Calculated properties

Within PBEsol, HfRh2Pt in #123 is found to have a θ_D from the mean sound velocity of 398.5 K.

Within PBEsol, LaYSc2Au4Si4 in #12 is found to have a θ_D from the mean sound velocity of 299.2 K.

ZrPdGeSi in Pmn21 was studied in PBEsol, where its θ_D from the mean sound velocity equals 306.9 K.

Within PBEsol, Zr2MoSi6 in #21 is found to have a θ_D from the mean sound velocity of 628.8 K.

Pb2Sn2Se3Te in #8 was studied in PBEsol, where its θ_D from the mean sound velocity equals 212.5 K.

Ba2MnH7 in #8 was studied in HSE06, where its θ_D from the mean sound velocity equals 256.4 K.

Ba2SrLu4O9 in #146 was studied in MACE-MPA-0 (machine-learned potential), where its θ_D from the mean sound velocity equals 354.1 K.

KAgZn3S2O2 in #8 was studied in SevenNet-0 (machine-learned potential), where its θ_D from the mean sound velocity equals 240.7 K.

KInSi2O6 in #15 was studied in MACE-MPA-0 (machine-learned potential), where its θ_D from the mean sound velocity equals 531.2 K.

Within HSE06, BaMgYWO6 in #8 is found to have a θ_D from the mean sound velocity of 460.1 K.

Ca2CN2Cl2 in #12 was studied in PBEsol, where its θ_D from the mean sound velocity equals 388.8 K.

B2NP in #31 was studied in PET-OMat-S (machine-learned potential), where its θ_D from the mean sound velocity equals 1240 K.

Within LDA, Ga2Al2AsSb3 in #156 is found to have a θ_D from the mean sound velocity of 287.5 K.

Within PBEsol, Sn4GeSi3 in #25 is found to have a θ_D from the mean sound velocity of 281.2 K.

Pt5Pd in #65 was studied in PBEsol, where its θ_D from the mean sound velocity equals 252.9 K.

Co4GaAl3 in #47 was studied in PBEsol, where its θ_D from the mean sound velocity equals 590.0 K.